DFT results

We ran r2SCAN+rVV10 on the band of the bend of OH bonded to Si (mixed with the torsion of OH bonded to Si; the lower in wavenumber of 2 such; one mode per cell) at the reacting site after the step O-HfI3* + NH3 → O-HfI2(NH2)* + HI (earlier: HfI4 binds at O-H and loses I as HI) on low-cristobalite SiO2(101) (single-silanol coverage: 4.9 nm⁻²) (1.6 nm² surface cell) (remark: not checked against measurements; the product may have lower forms) and found that its infrared intensity (per cell, field normal to the surface) is 64 km/mol.